DFT results

## Sc$_6$ZnHg$_2$Al$_3$ (space group Cmmm, orthorhombic)
r2SCAN results
volume per atom: 19.9 A^3/atom